| Compound | Space group | System | Functional | Remark | Result |
|---|---|---|---|---|---|
| monoclinic Co₂Pt₂Ni₃ | C2/m | - | HSE | doubtful: the run may have ended in a false, metastable or unconverged electronic or spin state | D(E) averaged from about 0.4 eV below to about 0.4 eV above E_F 0.355 states/eV per atom; spin polarization near the Fermi level -30.46 %; max. atomic spin moment m_s 2.095 μ_B |
| Zr3NiCu2Al3 | P31m | neutral Cu interstitial, 27-atom cell | OFR2 | - | D(E) averaged from about 0.4 eV below to about 0.4 eV above E_F 0.554 states/eV per atom |
| monoclinic Hf₃MoFe₈ | Cm | neutral vacancy on the hafnium sublattice (V_Hf) (next to 12 Fe, 1 Hf and 3 Mo), supercell size: 36 atoms | r²SCAN | doubtful | D(E) averaged from about 0.4 eV below to about 0.4 eV above E_F 0.680 states/eV per atom; spin polarization near the Fermi level 14.27 %; total magnetization of the cell 46.96 μ_B; max. atomic spin moment m_s 2.548 μ_B |
| cubic Fe₁₃Ge₃ | Pm3̄m | silver incorporated on the iron sublattice (Ag_Fe) (site 2 of 4), 1 of 26 replaced | r²SCAN | - | D(E) averaged from about 0.4 eV below to about 0.4 eV above E_F 0.736 states/eV per atom; spin polarization near the Fermi level -51.65 %; total magnetization of the cell 64.26 μ_B; max. atomic spin moment m_s 2.870 μ_B |
| Y2Co3ZnGe4 | C222 | - | BEEF-vdW | - | D(E) averaged from about 0.4 eV below to about 0.4 eV above E_F 0.714 states/eV per atom; spin polarization near the Fermi level -16.02 %; max. atomic spin moment m_s 0.834 μ_B |
| cubic MgZrPdCu | F4̄3m | - | HSE03 | - | D(E) averaged from about 0.4 eV below to about 0.4 eV above E_F 0.599 states/eV per atom |
| tetragonal Pt₅TlAs | P4/mmm | neutral platinum on the arsenic site (Pt_As), supercell size: 28 atoms | GGA-PBEsol | - | D(E) averaged from about 0.4 eV below to about 0.4 eV above E_F 0.546 states/eV per atom |
| tetragonal Y₂Pd₂In | P4/mbm | nickel incorporated on the palladium sublattice (Ni_Pd), 1 of 12 replaced | r2SCAN+rVV10 | - | D(E) averaged from about 0.4 eV below to about 0.4 eV above E_F 0.546 states/eV per atom |
| rhombohedral CaMg₂Pt₉ | R3̄m | neutral vacancy on the magnesium sublattice (V_Mg), supercell size: 36 atoms | GGA-PBEsol | doubtful: it relaxed to a cell whose proportions differ from the given one's by over 8% | D(E) averaged from about 0.4 eV below to about 0.4 eV above E_F 0.613 states/eV per atom |
| V4MoPt5 | P4/mmm | Au substituting for Pt (site 2 of 3), 20% Au | r²SCAN | - | D(E) averaged from about 0.4 eV below to about 0.4 eV above E_F 0.792 states/eV per atom |
| Rh14SiGe | Fmm2 | - | AM05 | - | D(E) averaged from about 0.4 eV below to about 0.4 eV above E_F 1.296 states/eV per atom |
| monoclinic Fe₂IrRh₃Pt₃ | Cm | - | GGA-PBEsol | not the ground state | D(E) averaged from about 0.4 eV below to about 0.4 eV above E_F 1.194 states/eV per atom; spin polarization near the Fermi level 3.68 %; max. atomic spin moment m_s 2.890 μ_B; enthalpy of mixing ΔH_mix from the C2/m end members Fe₂Ir₄Pt₃ and Fe₂Rh₄Pt₃ -7.800 meV atom⁻¹ |
| cubic Pt₇Cu | Fm3̄m | bismuth incorporated on the copper sublattice (Bi_Cu), 1 of 4 replaced | r²SCAN | - | D(E) averaged from about 0.4 eV below to about 0.4 eV above E_F 1.069 states/eV per atom |
| monoclinic Ag₄Al₂Ga | Pm | - | HSE | - | D(E) averaged from about 0.4 eV below to about 0.4 eV above E_F 0.248 states/eV per atom; enthalpy of mixing ΔH_mix from the R3m end members Ag₄Al₃ and Ag₄Ga₃ 2.395 meV atom⁻¹ |
| Si11C | P-4m2 | Ge substituting for Si (site 4 of 6), 1 in 44 | optB88-vdW | - | D(E) averaged from about 0.4 eV below to about 0.4 eV above E_F 0.056 states/eV per atom |
| hexagonal BaRh₆Ge₄ | P6̄m2 | neutral boron in an interstitial position (Bᵢ), supercell size: 33 atoms | r2SCAN+SOC | - | D(E) averaged from about 0.4 eV below to about 0.4 eV above E_F 0.365 states/eV per atom |
| orthorhombic Sr₆IrRh | Amm2 | neutral carbon in an interstitial position (Cᵢ), supercell size: 24 atoms | r2SCAN+D3(BJ) | - | D(E) averaged from about 0.4 eV below to about 0.4 eV above E_F 0.639 states/eV per atom |
| triclinic In₂Al₄N₃P₃ | P1 | - | GGA-PBEsol | - | D(E) averaged from about 0.4 eV below to about 0.4 eV above E_F 0.129 states/eV per atom |
| Ba2Au7Bi | P-4m2 | - | r2SCAN+rVV10 | - | D(E) averaged from about 0.4 eV below to about 0.4 eV above E_F 0.312 states/eV per atom |
| V5Sb4 | I4/m | W substituting for V (12-fold site), 1 in 15 | WC | - | D(E) averaged from about 0.4 eV below to about 0.4 eV above E_F 0.741 states/eV per atom |
| Y3CuAl3Ge2 | P31m | neutral Y vacancy, 27-atom cell | LDA | - | D(E) averaged from about 0.4 eV below to about 0.4 eV above E_F 0.419 states/eV per atom |
| monoclinic BaIrO₃ | C2/c | scandium incorporated on the barium sublattice (Sc_Ba) (10-fold site), 1 of 6 replaced | GGA-PBEsol | - | D(E) averaged from about 0.4 eV below to about 0.4 eV above E_F 0.563 states/eV per atom |
| tetragonal Mg₂Rh₅B₂Ge | P4/mbm | zinc incorporated on the magnesium sublattice (Zn_Mg), Zn doping level: 25% | r²SCAN | - | D(E) averaged from about 0.4 eV below to about 0.4 eV above E_F 0.212 states/eV per atom |
| tetragonal Cr₈Ru | I4/mmm | neutral vacancy on the chromium sublattice (V_Cr) (8-fold site), supercell size: 27 atoms | AM05 | - | D(E) averaged from about 0.4 eV below to about 0.4 eV above E_F 0.982 states/eV per atom |
| tetragonal Be₁₂Ti | - | - | SCAN | - | D(E) averaged from about 0.4 eV below to about 0.4 eV above E_F 0.195 states/eV per atom |
| tetragonal Fe₂Ni₉Zn | P4/mmm | neutral vacancy on the nickel sublattice (V_Ni) (site 4 of 4), supercell size: 48 atoms | GGA-PBEsol | - | D(E) averaged from about 0.4 eV below to about 0.4 eV above E_F 0.873 states/eV per atom; spin polarization near the Fermi level -43.13 %; total magnetization of the cell 39.88 μ_B; max. atomic spin moment m_s 2.832 μ_B |
| tetragonal SrCuIn₃ | I4mm | iron incorporated on the copper sublattice (Fe_Cu), 1 of 5 replaced | HSE | - | D(E) averaged from about 0.4 eV below to about 0.4 eV above E_F 0.346 states/eV per atom; spin polarization near the Fermi level 0.52 %; max. atomic spin moment m_s 3.154 μ_B |
| BaAgCuSb2 | P4/nmm | neutral Sb vacancy (5-fold site), 30-atom cell | LDA | - | D(E) averaged from about 0.4 eV below to about 0.4 eV above E_F 0.358 states/eV per atom |
| tetragonal TaNbMoMn | P4mm | - | mBEEF | - | D(E) averaged from about 0.4 eV below to about 0.4 eV above E_F 0.641 states/eV per atom |
| orthorhombic Hf₃NbCN₂ | Imm2 | neutral vacancy on the carbon sublattice (V_C), supercell size: 35 atoms | HSE | - | D(E) averaged from about 0.4 eV below to about 0.4 eV above E_F 0.343 states/eV per atom |
| tetragonal Sr₂AuAl₇ | P4mm | neutral native gold interstitial (Auᵢ), supercell size: 40 atoms | AM05 | - | D(E) averaged from about 0.4 eV below to about 0.4 eV above E_F 0.321 states/eV per atom |
| trigonal TiNbSi | P31m | molybdenum incorporated on the titanium sublattice (Mo_Ti), 1 of 9 replaced | rev-vdW-DF2 | - | D(E) averaged from about 0.4 eV below to about 0.4 eV above E_F 0.790 states/eV per atom |